Computed values

With HSE06 on r2SCAN geometries, we obtain for an O atom (bonded to 1 In and 3 Ga at 1.92 to 2.17 Å) in a-In-Ga-O (cation ratio In:Ga = 1:5) (pristine, quenched model 7) (remark: such values missed their lab check; a learned potential made the glass) a ¹⁷O quadrupole coupling C_Q (eQV_zz/h) of 3.35 MHz.

With LAK on r2SCAN geometries, we obtain for an O atom (bonded to 1 In and 2 Ga; 2.88 Å from the defect) at interstitial H (charge -1; as a hydroxyl; nearest metals Ga at 2.3 Å, In at 2.6 Å, In at 2.7 Å, Ga at 2.7 Å and Ga at 2.7 Å) in a-In-Ga-O (cation ratio In:Ga = 1:1) (remark: such values missed their lab check; a learned potential made the glass; metals trap two of the electrons, and in HSE06 such forms are almost never as stable as charge +1; includes a lasting rearrangement of the glass) a ¹⁷O quadrupole coupling C_Q (eQV_zz/h) of 5.79 MHz.

Calculations on an O atom (bonded to 4 In; to 3 In and 1 Ga without the defect; 2.98 Å from the defect) at an O vacancy with one H 6.0 Å away (charge -1; as H on metal; the missing O was bonded to 1 In and 2 Ga; the metals nearest to the vacant site are In at 2.0 Å, Zn at 2.3 Å, Ga at 2.5 Å, Ga at 3.0 Å and In at 3.1 Å) in In-Ga-Zn oxide (amorphous, 2:3:1 metal atomic ratio) with LAK on r2SCAN geometries (remark: such values missed their lab check; a learned potential made the glass; it may ionize in a larger cell; metals trap two of the electrons, and in HSE06 such forms are almost never as stable as charge +1) yield a ¹⁷O quadrupole coupling C_Q (eQV_zz/h) of 3.39 MHz.

With HSE06 on r2SCAN geometries, we obtain for an O atom (bonded to 3 Ga; 3.24 Å from the defect) at an O vacancy (charge 0; the missing O was bonded to 2 Ga and 1 Zn; nearest metals Ga at 1.6 Å, Ga at 1.6 Å, Zn at 2.3 Å, Ga at 2.9 Å and Ga at 3.2 Å) in a-Ga-Zn-O (cation ratio Ga:Zn = 5:1) (remark: such values missed their lab check; a learned potential made the glass) a ¹⁷O quadrupole coupling C_Q (eQV_zz/h) of 5.72 MHz.